Calculations on the C–vacancy complex (C_Al–V_Al) in α-Al2O3 [#167] (charge state -2, C3 symmetry) with r2SCAN yield a mean separation of the defect's carbon atom from 3 neighbouring oxygen atoms of 1.289 Å and a total spin moment m_spin of 0 μ_B.